## Sc$_2$GeO$_5$(0 0 1) surface in C2/c, a half layer of O termination above GeO, Sc, a half layer of O and O, from the bulk band edges
r2SCAN meta-GGA results
CBM depth below vacuum: 3.09 eV

## Ca$_2$NiN$_2$(1 0 1) surface in I4/mmm, Ca termination above N
r2SCAN meta-GGA results
mean in-plane tensile surface stress: 0.0 N/m

## Hf$_2$CuGe$_4$(1 1 0) surface in Cmcm, Hf termination above Ge, Ge and Cu
r2SCAN meta-GGA results
surface energy per unit area: 1.74 J/m²

## molybdenite (molybdenum(IV) sulfide) in P6$_3$/mmc, vacancy on the Mo sublattice complexed with a substitutional Ta impurity at the Mo site (V$_{Mo}$–Ta$_{Mo}$)
HSE06 hybrid DFT results
pairing energy for Ta$_{Mo}$′ + V$_{Mo}^{×}$ + h⁺ ⇌ (Ta$_{Mo}$–V$_{Mo}$)$^{×}$ (positive means attraction): 0.45 eV
pairing energy for Ta$_{Mo}$′ + V$_{Mo}^{×}$ ⇌ (Ta$_{Mo}$–V$_{Mo}$)′ (positive means attraction): 0.30 eV
pairing energy for Ta$_{Mo}$′ + V$_{Mo}$′ ⇌ (Ta$_{Mo}$–V$_{Mo}$)′′ (positive means attraction): -0.29 eV

## PbSnTe$_2$ in R3m, neutral vacancy on the Pb sublattice (V$_{Pb}$), lead-rich environment
r2SCAN+rVV10 results
unrelaxed defect formation energy: 1.03 eV
change in total magnetic moment: 0.0 μB

## rhombohedral lanthanum oxyfluoride, substitutional Mg impurity at the La site (Mg$_{La}$), growth conditions most conducive to defect formation
r2SCAN with HSE06 band edges results
remark: further charges may be stable
charge-state 0 formation energy (E$_F$ at the VB maximum): 2.79 eV
charge-state -1 formation energy (E$_F$ at the VB maximum): 4.04 eV

## baddeleyite-type hafnium dioxide(1 0 $\bar{1}$) surface, O termination above Hf, from the bulk band edges
r2SCAN meta-GGA results
valence band maximum below the vacuum level: 6.85 eV

## Y$_3$Mg$_3$Ir$_2$Pt(11$\bar{2}$0) surface in P$\bar{6}$2m, a half layer of Mg termination above 2 Mg
r2SCAN meta-GGA results
workfunction: 3.51 eV

## Ca$_5$MgTe$_6$ in C2/m, Mg self-interstitial (Mg$_{i}$)
r2SCAN+rVV10 with HSE06 band edges results
remark: further charges may be stable
(2+/+) charge transition level above the VBM: 1.37 eV
(2+/+) charge transition level below the CBM: 1.01 eV
(+/0) charge transition level above the VBM: 2.30 eV
(+/0) charge transition level below the CBM: 0.07 eV

## AgRuO$_3$(01$\bar{1}$2) surface in R$\bar{3}$, O termination above O, from the bulk band edges
r2SCAN meta-GGA results
CBM depth below vacuum: 5.69 eV

## zinc diselenite (ZnSe$_2$O$_5$) in Pbcn, substitutional C impurity at the O site (C$_{O}$), Wyckoff site 4c, atomic coordinates 0, 0.43, 0.25
DD-RSH-CAM results
(4+/3+) charge transition level above the VBM: 1.79 eV
(4+/3+) charge transition level below the CBM: 3.82 eV
(+/0) charge transition level above the VBM: 3.11 eV
(+/0) charge transition level below the CBM: 2.51 eV
(0/2-) charge transition level above the VBM: 3.33 eV
(0/2-) charge transition level below the CBM: 2.28 eV

## ScAl7N8 in Cm, (021) surface, ending in Al4N3 over N, from the bulk band edges
HSE06 hybrid DFT results
CBM depth below vacuum: 1.53 eV